First-principles data

crystal	method	remark	enthalpy of the singlet transition state relative to the separated reactants at 298 K [kJ mol⁻¹]
the gas-phase protolysis Ta(CH3)2(OH)Cl2 + H2O → Ta(CH3)(OH)2Cl2 + CH4	r²SCAN-D4//ωB97X-D3(BJ)	the same calculation in ωB97M-V missed its lab check on activation energies	15.0